Calculated properties

- ZnCoF5 in P21/c: r2SCAN+U shifted to the HSE06 gap n (λ = 589 nm, E at 25° to c) 1.58, refractive index for 589 nm light polarised at an angle of 46° to the a-axis 1.66, refractive index along the b axis at 589 nm 1.69
- Cs2VIBr5 in I4mm: r2SCAN+U+rVV10 shifted to the HSE06 gap ordinary index no at 589 nm (E ⊥ c) 2.33, refractive index along the c axis at 589 nm 2.39
- ordered SrTe0.5S0.5 in P6_3/mmc: r2SCAN+rVV10 shifted to the HSE06 gap ordinary index no at 589 nm (E ⊥ c) 2.36, refractive index along the c axis at 589 nm 2.37
- SrBiFeTiO6 in R3: r2SCAN+U shifted to the HSE06 gap ordinary index no at 589 nm (E ⊥ c) 2.42, refractive index along the c axis at 589 nm 2.33
- LaBS3 in C2/m: r2SCAN shifted to the HSE06 gap n (λ = 589 nm, E at 35° to c) 2.66, refractive index for 589 nm light polarised at an angle of 37° to the a-axis 2.76, refractive index along the b axis at 589 nm 2.78
- FeTi2(PO4)3 in R-3c: r2SCAN+U shifted to the HSE06 gap ordinary index no at 589 nm (E ⊥ c) 1.87, refractive index along the c axis at 589 nm 1.55
- AcS2 in P21/c: r2SCAN+rVV10 shifted to the HSE06 gap index of refraction along a at a wavelength of 589 nm 2.54, refractive index along the b axis at 589 nm 2.72, refractive index along the c axis at 589 nm 2.92
- Rb3Ac2BiS6 in C2/m: r2SCAN shifted to the HSE06 gap + spin-orbit coupling n(589 nm, E ⊥ ab) 2.33, refractive index along the b axis at 589 nm 2.51, index of refraction along a at a wavelength of 589 nm 2.51
- KFePaO5 in C2/c: r2SCAN+U shifted to the HSE06 gap refractive index along the b axis at 589 nm 2.46, n (λ = 589 nm, E at 7° to c) 2.06, refractive index at 589 nm nearly normal to the bc plane 2.85
- CaNpBr6 in C2/m: r2SCAN+rVV10 shifted to the HSE06 gap refractive index along the b axis at 589 nm 1.91, refractive index at 589 nm nearly normal to the bc plane 1.96, n (λ = 589 nm, E at 8° to c) 1.96
- Zr2PdPtSn2 in Pm: r2SCAN shifted to the HSE06 gap refractive index at 589 nm nearly normal to the bc plane 5.78, refractive index along the b axis at 589 nm 5.84, n (λ = 589 nm, E at 3° to c) 5.93
- strontium orthotellurate in P2_1/c: r2SCAN shifted to the HSE06 gap refractive index (589 nm, nearly ⊥ ab plane) 1.82, refractive index along the b axis at 589 nm 1.84, refractive index for 589 nm light polarised at an angle of 5° to the a-axis 1.84